the reaction Hf(MeCp)(NH3)* → Hf(NH3)* + (MeCp)* on Hf/N-terminated HfN(100) by rev-vdW-DF2 (remark: the saddle has no imaginary mode on a rigid slab; DFT didn't follow the whole path) → Hf-C distance in the transition state (breaking bond) 3.62 Å, net Bader charge on the adsorbate in the transition state -0.37 e, zero-point correction to the forward barrier -0.03 eV